First-principles data

compound  system  method  remark  defect passivation energy (products minus reactants) for a molecular O₂ reservoir, with E_F midway between the VBM and CBM of 4H-SiC [eV]  passivation reaction energy (negative if exothermic) from H2O, releasing H2 (Fermi level at mid-gap of 4H-SiC) [eV]
•C≡Si3 center with O added close to the SiO₂/4H-SiC{0001} interface  interface 2 (SiO₂ on the carbon face, (0001̄), of 4H-SiC), 0.9 Å into the 4H-SiC  HISS  one site in one model; the site was built around H, so may be tight; a lower structure may be missing; not checked against measurements  -1.02  1.74